V_O + Cl near the interface of a-SiO₂ on a-InGaZnO₄, in the amorphous SiO₂, 1.6 Å away from interface 1
functional: DFT-HSE06
remark: one site in one model; includes a wider rearrangement of the stack; not checked against measurements
ΔE_pass relative to Cl₂ molecules, EF at mid-gap of a-InGaZnO₄ (negative = exothermic): -0.87 eV
passivation reaction energy with HCl as source and 1/2 H₂ as by-product, EF at mid-gap of amorphous InGaZnO₄ (negative if exothermic): 0.11 eV